First-principles data

Q: What does r2SCAN+rVV10 give for NbWTe4 (space group P-3m1)?
A: The electronic density of states near the Fermi level (within about 0.4 eV) is 0.442 states/eV per atom.

Task: estimate the DFT-LDA result for CuAl6 (space group R-3).
Answer: electronic density of states near the Fermi level (within about 0.4 eV) 0.399 states/eV per atom

Q: What does HSE06 hybrid DFT give for Be substituting for Pt in A15 Nb3Pt (space group Pm-3n) (1 in 8)?
A: The electronic density of states near the Fermi level (within about 0.4 eV) is 0.702 states/eV per atom.

Q: What does HSE06 hybrid DFT give for neutral hafnium on the nickel site (Hf_Ni) in ordered Hf0.5Zr0.5Ni2 (space group F-43m) (supercell size: 24 atoms)?
A: The electronic density of states near the Fermi level (within about 0.4 eV) is 0.534 states/eV per atom.

Q: What does HSE06 hybrid DFT give for IrCoCuSi (space group F-43m)?
A: The electronic density of states near the Fermi level (within about 0.4 eV) is 0.273 states/eV per atom.

Q: What does HISS give for RuCoAl2 (space group Pmm2)?
A: The electronic density of states near the Fermi level (within about 0.4 eV) is 0.263 states/eV per atom.

Task: estimate the DFT (PBEsol) result for neutral iridium on the manganese site (Ir_Mn) in NbMnRuIr (space group F-43m) (supercell size: 32 atoms).
Answer: electronic density of states near the Fermi level (within about 0.4 eV) 0.642 states/eV per atom, spin polarization P close to the Fermi level 18.90 %, net spin magnetization integrated over the cell 31.87 μ_B and largest local magnetic moment (spin contribution) 3.631 μ_B

Q: What does r2SCAN meta-GGA give for a neutral Co vacancy (site 1 of 5) in Co5NiAg2 (space group Cm) (24-atom cell)?
A: The electronic density of states near the Fermi level (within about 0.4 eV) is 0.845 states/eV per atom, the spin polarization P close to the Fermi level is -68.02 %, the net spin magnetization integrated over the cell is 27.96 μ_B and the largest local magnetic moment (spin contribution) is 1.961 μ_B.

Q: What does HSE06 hybrid DFT give for lithium substituting for zinc (Li_Zn) (4-fold site) in Ba2MgZn3Si4 (space group P-4m2) (substitution level 1/12)?
A: The electronic density of states near the Fermi level (within about 0.4 eV) is 0.217 states/eV per atom.

Task: estimate the MS0 result for ZrNbCAs (space group P-3m1).
Answer: electronic density of states near the Fermi level (within about 0.4 eV) 0.216 states/eV per atom

Q: What does rev-vdW-DF2 give for a neutral vacancy on the iridium sublattice (V_Ir) (site 1 of 2) in Ir2Ni (space group Pnma) (supercell size: 24 atoms)?
A: The electronic density of states near the Fermi level (within about 0.4 eV) is 1.343 states/eV per atom.

Q: What does DFT (PBEsol) give for Ti6SnPb (space group F4132)?
A: The electronic density of states near the Fermi level (within about 0.4 eV) is 1.406 states/eV per atom.

Q: What does HSE12s give for gallium substituting for silicon (Ga_Si) (next to 3 Ni and 6 Ti) in TiNiSi (space group P-62m) (substitution level 1/9)?
A: The electronic density of states near the Fermi level (within about 0.4 eV) is 0.408 states/eV per atom.

Q: What does DFT-LDA give for LaMn6Sn4Ge2 (space group P6/mmm)?
A: The electronic density of states near the Fermi level (within about 0.4 eV) is 0.624 states/eV per atom, the spin polarization P close to the Fermi level is -13.14 % and the largest local magnetic moment (spin contribution) is 2.465 μ_B.

Task: estimate the HSE06 hybrid DFT result for Sb substituting for Au in Nb3Au2 (space group I4/mmm) (1 in 10).
Answer: electronic density of states near the Fermi level (within about 0.4 eV) 0.445 states/eV per atom

Task: estimate the HSEsol result for AuAg5Zn6 (space group Cmmm).
Answer: electronic density of states near the Fermi level (within about 0.4 eV) 0.211 states/eV per atom

Q: What does HSE06 hybrid DFT give for Sc4Rh2PtGa (space group R-3m)?
A: The electronic density of states near the Fermi level (within about 0.4 eV) is 0.386 states/eV per atom.

Task: estimate the r2SCAN meta-GGA result for Nb4CoPt3Ge4 (space group Pm).
Answer: electronic density of states near the Fermi level (within about 0.4 eV) 0.570 states/eV per atom and energy relative to the composition-weighted average of NbCoGe and NbPtGe in their Pnma forms 0.654 meV/atom

Task: estimate the r2SCAN meta-GGA result for molybdenum substituting for iron (Mo_Fe) (site 2 of 5) in MnFe5PdNi3 (space group P4mm) (20% Mo substitution).
Answer: electronic density of states near the Fermi level (within about 0.4 eV) 0.680 states/eV per atom, spin polarization P close to the Fermi level -37.49 %, net spin magnetization integrated over the cell 17.58 μ_B and largest local magnetic moment (spin contribution) 3.555 μ_B

Task: estimate the DFT-LDA result for a neutral Rh interstitial in Mg2RhAl4Ge2 (space group C2/m) (36-atom cell).
Answer: electronic density of states near the Fermi level (within about 0.4 eV) 0.231 states/eV per atom

Task: estimate the TM result for Ge3Si7C2 (space group P3m1).
Answer: electronic density of states near the Fermi level (within about 0.4 eV) 0.111 states/eV per atom

Task: estimate the DFT (PBEsol) result for IrRh6Co7 (space group P3m1).
Answer: electronic density of states near the Fermi level (within about 0.4 eV) 1.257 states/eV per atom, spin polarization P close to the Fermi level -5.35 %, G_VRH 127.2 GPa, aggregate Young's modulus Y (VRH) 328.2 GPa, c11 468.9 GPa and c12 178.4 GPa

Q: What does r2SCAN meta-GGA give for BaIrGa6 (space group P4/mmm)?
A: The electronic density of states near the Fermi level (within about 0.4 eV) is 0.376 states/eV per atom.

Q: What does r2SCAN meta-GGA give for TiPdGe (space group P31m)?
A: The electronic density of states near the Fermi level (within about 0.4 eV) is 0.580 states/eV per atom.

Task: estimate the r2SCAN meta-GGA result for cerium substituting for tantalum (Ce_Ta) in anti-CdI2-type Ta2C (substitution level 1/18).
Answer: electronic density of states near the Fermi level (within about 0.4 eV) 0.377 states/eV per atom

Task: estimate the DFT (PBEsol) result for N substituting for O (site 1 of 2) in Cu4O3 (space group I41/amd) (16.7% N).
Answer: electronic density of states near the Fermi level (within about 0.4 eV) 0.394 states/eV per atom, net spin magnetization integrated over the cell 0.000 μ_B and largest local magnetic moment (spin contribution) 0.000 μ_B

Task: estimate the HSEsol result for a neutral vacancy on the palladium sublattice (V_Pd) (site 4 of 4) in YNb2Pd9 (space group I4/mmm) (supercell size: 24 atoms).
Answer: electronic density of states near the Fermi level (within about 0.4 eV) 0.333 states/eV per atom

Q: What does SCAN+rVV10 give for Ba2AuGa3Ge4 (space group P-4m2)?
A: The electronic density of states near the Fermi level (within about 0.4 eV) is 0.324 states/eV per atom.

Q: What does r2SCAN meta-GGA give for ScFe4Ga4Al4 (space group I4/mmm)?
A: The electronic density of states near the Fermi level (within about 0.4 eV) is 0.469 states/eV per atom, the spin polarization P close to the Fermi level is -30.66 % and the largest local magnetic moment (spin contribution) is 2.090 μ_B.

Task: estimate the MS1 result for a neutral oxygen interstitial (O_i) in HfZrAg (space group P4/nmm) (supercell size: 24 atoms).
Answer: electronic density of states near the Fermi level (within about 0.4 eV) 0.773 states/eV per atom

Task: estimate the r2SCAN meta-GGA result for a neutral fluorine interstitial (F_i) in BaIrRhO6 (space group P312) (supercell size: 27 atoms).
Answer: electronic density of states near the Fermi level (within about 0.4 eV) 0.515 states/eV per atom

Q: What does DFT (PBEsol) give for Y4InSe3 (space group I4/mmm)?
A: The electronic density of states near the Fermi level (within about 0.4 eV) is 0.326 states/eV per atom.